{"compound": "diamond (carbon)", "system": "tin-beryllium pair (Sn_C–Be_C), charge +1, spin 1/2, about Cs symmetry, nucleus: C with 3 C at 1.52 to 1.56 Å, 1 Be at 1.70 Å and 1 Sn at 2.25 Å, 3.11 Å from the atom with the most spin, mean of 2 alike", "method": "r2SCAN on HSE06 geometries", "remark": "in a test radical the isotropic part was over 25% off the all-electron value", "isotropic ¹³C hyperfine coupling constant [MHz]": 23.2, "¹³C anisotropic hyperfine parameter b (A∥ = a + 2b) [MHz]": 9.30}
{"compound": "4H-SiC", "space_group": "P63mc", "system": "Ga on Si's site next to Ti on Si's site, 4H polytype, charge 0, spin 1/2, on the hexagonal site of Si and the quasi-cubic site of Si, about Cs symmetry, nucleus: C with 4 Si at 1.89 to 1.90 Å, 3.0 Å from the atom with the most spin, mean of 2 alike", "method": "hybrid DFT (HSE06)", "remark": "probably depends on the cell's size", "isotropic ¹³C hyperfine coupling constant [MHz]": 7.71, "¹³C anisotropic hyperfine parameter b (A∥ = a + 2b) [MHz]": 9.44, "Voronoi spin population of the atom [electrons]": 0.084, "s-orbital spin population in the atom's PAW sphere [electrons]": 0.003, "l = 1 component of the spin population in the atom's PAW sphere [electrons]": 0.052}